Ta3Al5 [P4/mmm] by DFT (PBEsol) → density of states N(E) averaged over approximately EF ± 0.4 eV 0.436 states/eV per atom
zinc-blende ZnS [F-43m] by BLYP → ν_VRH 0.276, isotropic aggregate VP 4.643 km s⁻¹, transverse elastic wave velocity in the polycrystal 2.583 km s⁻¹, elastic Debye temperature θD 307.5 K [experiment: Poisson's ratio = 0.28 (multispectral grade), longitudinal speed of sound = 5.36 km/s (sphalerite), transverse speed of sound = 2.56 km/s (sphalerite), Debye temperature = 315 K (zincblende)]
Cr₂AsSb [Pmn2₁], (100) slab, 3.6 Å film by DFT (LDA) (remark: doubtful: it includes the strain energy of another functional's geometry) → surface energy γ 1.00 J/m^2
CrB-type CaSi [Cmcm], (100) surface, 11.2 Å film by DFT (r2SCAN) → density of states N(E) averaged over approximately EF ± 0.2 eV 0.423 states/eV per atom
Pt3Al [Pm-3m], (111) surface, 6.7 Å film by DFT (PBEsol) → density of states N(E) averaged over approximately EF ± 0.2 eV 0.943 states/eV per atom
orthorhombic GaLiS₂, (100) slab, 16.4 Å film by BLYP → electron affinity (EA) 3.37 eV
Sb₂S₃ [Pnma], free-standing 2D crystal, 2 layers by HSE06@PBE → electron affinity (EA) 3.93 eV
CoVSi [F-43m] by DFT (LDA) → hole effective mass (harmonic mean over directions) 0.662 mₑ